First-principles data

Within DFT (PBEsol), ZrS in P4/nmm is found to have a compression modulus of 139 GPa.
Within r2SCAN meta-GGA, LaY2O4 in Cmcm (on the lattice of LaSc2O4) is found to have a compression modulus of 274 GPa.